NiAu2Ag in Cm
functional: EAM (force field)
G_VRH: 35.97 GPa
Young's modulus (Voigt–Reuss–Hill average): 99.91 GPa
frequency of the highest optical mode at Γ in the computed cell: 200.0 cm⁻¹
mixing enthalpy with respect to Pmm2 Au3Ag and Pmm2 Ni3Ag: -30.02 meV/atom
νH: 0.389
polycrystalline P-wave velocity: 3.646 km s⁻¹

Pd5AuIn2 in I4/mmm, No. 139
functional: r2SCAN meta-GGA
cell volume per atom: 16.3 A^3/atom

MgNbVO2F8 in Cm, No. 8, ε_[100] = +2.4%, uniaxial
functional: rVV10
remark: without LO-TO splitting
top zone-centre optical mode: 1064 cm⁻¹

Ba3SrSn2Te6 in Cm
functional: HSE06 hybrid DFT
remark: doubtful: it includes the strain energy of another functional's geometry
mixing enthalpy with respect to P-3m1 Ba2SnTe3 and P-3m1 Sr2SnTe3: 1.657 meV/atom

W3Ag in Immm, No. 71
functional: PET-OMat-S (machine-learned potential)
bulk modulus B0: 231 GPa

W2O2Cl3F3 in Pm, No. 6
functional: optPBE-vdW
computed VBM–CBM gap: 0.00 eV

zinc-blende MgSe in F-43m, +0.8% biaxial strain in the (001) plane
functional: vdW-DF-C09
elastic strain energy: 0.480 meV/atom
avg. in-plane stress (+ = tension): 0.357 GPa

InB3N4 in P-43m, No. 215, (111) plane strained biaxially by +2%
functional: r2SCAN meta-GGA
cell volume per atom: 8.3 A^3/atom

TiAl5Mo3Ni3 in Cmm2, No. 35
functional: r2SCAN meta-GGA
remark: doubtful: the cell and its end members may not have kept one structure
mixing enthalpy with respect to P4/mmm Ti2MoNi and P4/mmm Al2MoNi: -8.399 meV/atom

Sr2NiAgSi6 in Amm2, No. 38
functional: SG4
cell volume per atom: 17.9 A^3/atom

InGa2P3 in Cc, No. 9
functional: r2SCAN meta-GGA
theoretical density: 4.379 g/cm^3
mean nearest-neighbor separation: 2.388 Å
lattice parameter along the a axis: 6.854 Å
b-axis length: 11.90 Å
c: 6.842 Å
interaxial angle β in the conventional cell: 109.3 °

VAl5 in P6322, No. 182
functional: r2SCAN meta-GGA
cell volume per atom: 14.9 A^3/atom

CaZn2SeO6 in R3
functional: r2SCAN meta-GGA
remark: doubtful
reciprocal of the direction-averaged inverse hole effective mass: 5.146 mₑ

Li2TlAsI6 in R-3, No. 148, ε_[0001] = -1%, uniaxial
functional: GW (G₀W₀@PBE)
computed VBM–CBM gap: 2.85 eV

Li4AgCl5 in R3m, No. 160
functional: HSE12s
computed VBM–CBM gap: 4.40 eV

AuTe2S in Cm, No. 8
functional: DFT (PBEsol)
E_f: 0.01 eV per atom